HSE06 hybrid DFT gives a sheet of Te2As2Se an electron affinity χ of 3.97 eV.
HSE06@PBE gives a sheet of ZrS$_3$ (P2$_1$/m, #11) (2-layer stack) an electron affinity χ of 4.34 eV.
optB88-vdW gives delafossite ScAgO$_2$ (11-20) (R-3m, #166) (d$_{slab}$ = 9.6 Å) an electron affinity χ of 3.03 eV.
r2SCAN meta-GGA gives BeZnTe$_2$ (110) (I-42d, #122) (d$_{slab}$ = 6.2 Å) an electron affinity χ of 3.77 eV.
HSE06 hybrid DFT gives Ag$_2$Cr$_2$TiSe$_6$ (10-10) (P-31m, #162) (d$_{slab}$ = 10.8 Å) an electron affinity χ of 4.81 eV.
DFT-LDA predicts that a (11-20) film of KCuCl$_2$ (~10 Å thick, indexed on the ordered crystal's axes) has an electron affinity χ of 2.59 eV.
optPBE-vdW gives a sheet of Cu$_2$MoSe$_4$ (I-42m, #121) (3-layer stack) an electron affinity χ of 4.48 eV.
DFT-LDA gives a sheet of Hf$_2$TiS$_2$Se$_4$ an electron affinity χ of 5.59 eV.
TM predicts that Si$_2$CGe (100) (Fmm2, #42) (d$_{slab}$ = 5.2 Å) has an electron affinity χ of 4.78 eV.
r2SCAN+D4 predicts that LaBrI$_2$ (010) (P2$_1$/m, #11) (d$_{slab}$ = 11.4 Å) has an electron affinity χ of 3.67 eV.
r2SCAN meta-GGA gives Mg$_2$SeTe (110) (P4/mmm, #123) (d$_{slab}$ = 11.4 Å) an electron affinity χ of 3.73 eV.
MS-B86bl gives the (001) surface of Y6NiBr10 (P-1) (8.3 Å film) an electron affinity χ of 3.01 eV.